First-principles data

Task: estimate the DFT-r2SCAN result for an O atom (neighbours Ga at 1.83 Å (which has 3 O), Ga at 1.85 Å (4 O), In at 2.46 Å (5 O); 2.86 Å from the defect) at an O vacancy (charge +1; the missing O was bonded to 2 In, 1 Ga and 1 Zn; nearest metals Ga at 2.1 Å, In at 2.1 Å, Zn at 2.6 Å, In at 2.6 Å and Zn at 3.5 Å) in low-density a-InGaZnO4 (ρ = 4.75 g/cm³) (remark: a learned potential made the glass; this form is never the stable one in HSE06).
Answer: s contribution to the local spin moment in the PAW sphere 0.007 electrons and p-orbital spin population in the atom's PAW sphere 0.080 electrons

Q: What does LAK on r²SCAN geometries give for a Zn atom (neighbours O at 1.96, 1.98, 2.11 and 2.15 Å; nearest metal Ga at 3.11 Å; 2.25 Å from the defect) at an O vacancy (charge +1; the missing O was bonded to 1 In, 1 Ga and 1 Zn; nearest metals In at 1.9 Å, Zn at 2.3 Å, Ga at 2.6 Å, In at 3.0 Å and In at 3.2 Å) in amorphous oxide with a metal composition of In:Ga:Zn = 2:3:1 (remark: a learned potential made the glass; this form is never the stable one in HSE06)?
A: The s contribution to the local spin moment in the PAW sphere is 0.001 electrons, the p-orbital spin population in the atom's PAW sphere is 0.001 electrons and the d-projected spin population within the atomic PAW sphere is 0.005 electrons.

Q: What does HSE06 on r²SCAN geometries give for an In atom (neighbours O at 2.06, 2.08, 2.15, 2.18 and 2.40 Å; nearest metal Zn at 3.03 Å; 3.04 Å from the defect) at interstitial H (charge 0; as H on metal; nearest metals Zn at 2.2 Å, In at 2.5 Å, In at 2.6 Å, In at 2.9 Å and Zn at 3.0 Å) in amorphous In-Zn mixed oxide with a molar In-to-Zn ratio of 1:2 (remark: a learned potential made the glass; the structure isn't a minimum in HSE06; this form is never the stable one in HSE06)?
A: The s contribution to the local spin moment in the PAW sphere is -0.001 electrons, the p-orbital spin population in the atom's PAW sphere is -0.001 electrons and the d-projected spin population within the atomic PAW sphere is 0.000 electrons.

Q: What does DFT-r2SCAN give for a Zn atom (neighbours O at 1.91, 1.96 and 1.99 Å; nearest metal Zn at 2.83 Å; 1.89 Å from the defect) at an O vacancy (charge +1; the missing O was bonded to 1 Ga and 2 Zn; nearest metals Ga at 1.7 Å, Zn at 1.9 Å, Zn at 2.3 Å, Zn at 3.3 Å and Zn at 3.6 Å) in amorphous Ga-Zn oxide (Ga:Zn = 1:5) (remark: a learned potential made the glass; the structure isn't a minimum in HSE06; this form is never the stable one in HSE06)?
A: The s contribution to the local spin moment in the PAW sphere is 0.013 electrons, the p-orbital spin population in the atom's PAW sphere is 0.024 electrons and the d-projected spin population within the atomic PAW sphere is 0.012 electrons.

Task: estimate the DFT-r2SCAN result for a Zn atom (neighbours O at 1.88, 1.94 and 2.04 Å; nearest metal Ga at 3.00 Å; 1.89 Å from the defect) with the most spin in its sphere at an O vacancy (charge +1; the missing O was bonded to 4 Zn; nearest metals Zn at 1.9 Å, Zn at 2.0 Å, Zn at 2.3 Å, Zn at 2.5 Å and Zn at 2.6 Å) in amorphous oxide with a metal composition of In:Ga:Zn = 1:3:6 (remark: a learned potential made the glass; it may ionize in a larger cell; this form is never the stable one in HSE06).
Answer: s contribution to the local spin moment in the PAW sphere 0.038 electrons, p-orbital spin population in the atom's PAW sphere 0.037 electrons and d-projected spin population within the atomic PAW sphere 0.013 electrons

Task: estimate the LAK on r²SCAN geometries result for a Ga atom (neighbours O at 1.83 and 1.91 Å; H at 1.56 Å; nearest metal Ga at 2.70 Å; 1.12 Å from the defect) at an O vacancy holding one H (charge 0; as H on metal; the missing O was bonded to 3 Ga; nearest metals Ga at 1.1 Å, Ga at 1.8 Å, Ga at 3.0 Å, Ga at 3.5 Å and Ga at 3.7 Å) in non-crystalline Ga2O3 (remark: a learned potential made the glass; this form is never the stable one in HSE06).
Answer: s contribution to the local spin moment in the PAW sphere 0.005 electrons, p-orbital spin population in the atom's PAW sphere 0.104 electrons and d-projected spin population within the atomic PAW sphere 0.020 electrons